[r²SCAN] NiAgSn2 (01-11) (P-3m1, no. 164), spin polarization neglected: γ_surf = 1.0 J/m^2
[RPA, on RPBE's structures] NbNiAl (Amm2), (100) surface: ΔE_ads of CO at the RPA level = -1.66 eV